Computed values

## Y2Ca3SiS4 [C2/m, No. 12]
r²SCAN results
total magnetic moment per atom: 0.00 μB per atom

## ordered BeSe0.5S0.5 [P63mc, No. 186]
HSEsol results
total magnetic moment per atom: 0.00 μB per atom

## ThCe8C9 [I4/mmm, No. 139]
r²SCAN results
total magnetic moment per atom: 0.00 μB per atom

## Mo7La8O24 [P-1, No. 2]
r2SCAN+U results
total magnetic moment per atom: 0.00 μB per atom

## Sc4Ba3O9 [R-3, No. 148]
r2SCAN+rVV10 results
total magnetic moment per atom: 0.00 μB per atom

## Mn3NiGe3 [Pnma]
r²SCAN results
total magnetic moment per atom: 1.48 μB per atom

## barium metasilicate (BaSiO3) [P212121, No. 19]
r2SCAN+rVV10 results
total magnetic moment per atom: 0.00 μB per atom

## BiHf16Ti5O44 [P1]
r²SCAN results
total magnetic moment per atom: 0.00 μB per atom

## BiCe3O4 [P4/mmm, No. 123]
revTPSS results
remark: the magnetic order is undecided
total magnetic moment per atom: 0.20 μB per atom

## Ca7Zn8OsC16O48 [R-3, No. 148]
r²SCAN results
total magnetic moment per atom: 0.00 μB per atom

## VSc2O5 [P1, No. 1]
r2SCAN+U results
remark: the magnetic order is undecided
total magnetic moment per atom: 0.12 μB per atom

## Al5ZnIr6 [P4/mmm, No. 123]
r²SCAN results
total magnetic moment per atom: 0.00 μB per atom

## Re2TiNi2TeO14 [P3, No. 143]
r2SCAN+U+rVV10 results
remark: the magnetic order is undecided
total magnetic moment per atom: 0.00 μB per atom

## Zr4HgN3 [R-3m, No. 166]
r²SCAN results
total magnetic moment per atom: 0.00 μB per atom

## LaCuO2 [P63/mmc]
r²SCAN results
total magnetic moment per atom: 0.00 μB per atom

## Hf9C4N6 [C2/c, No. 15]
r²SCAN results
total magnetic moment per atom: 0.00 μB per atom

## Ru2PaGe2 [I4/mmm, No. 139]
r²SCAN results
total magnetic moment per atom: 0.16 μB per atom

## SbI [C2/m]
r2SCAN+rVV10 results
total magnetic moment per atom: 0.00 μB per atom

## RbNaLiTlF6 [P21]
r²SCAN results
total magnetic moment per atom: 0.00 μB per atom

## NiMn4Sb4 [P63/mmc, No. 194]
r²SCAN results
total magnetic moment per atom: 1.65 μB per atom

## InAu3O6 [C2/m, No. 12]
r²SCAN results
total magnetic moment per atom: 0.00 μB per atom

## GeTe3 [Pmm2, No. 25]
r2SCAN+rVV10 results
total magnetic moment per atom: 0.00 μB per atom

## AuPt4Fe5 [P4/nmm, No. 129]
r²SCAN results
remark: the magnetic order is undecided
total magnetic moment per atom: 0.00 μB per atom

## Ta8Ir8Sr15KO48 [R3, No. 146]
r²SCAN results
remark: the magnetic order is undecided
total magnetic moment per atom: 0.01 μB per atom

## Tl4La3Na [Im-3m, No. 229]
r²SCAN results
total magnetic moment per atom: 0.11 μB per atom

## Ti12Li8B32Cl [R-3m, No. 166]
r²SCAN results
total magnetic moment per atom: 0.00 μB per atom

## Zn5CdCs2O7 [Pmn21, No. 31]
r2SCAN+rVV10 results
total magnetic moment per atom: 0.00 μB per atom

## ThTl2F6 [P-62m, No. 189]
r2SCAN+rVV10 results
total magnetic moment per atom: 0.00 μB per atom

## SnIn2CdAs4 [I-42m, No. 121]
HSE06+D3 results
total magnetic moment per atom: 0.00 μB per atom

## BeLiSb [F-43m, No. 216]
r2SCAN+rVV10 results
total magnetic moment per atom: 0.00 μB per atom

## PtEr [Pnma, No. 62]
r²SCAN results
remark: 4f moments left out
total magnetic moment per atom: 0.00 μB per atom

## In13Bi2Se21 [R-3, No. 148]
r²SCAN results
total magnetic moment per atom: 0.00 μB per atom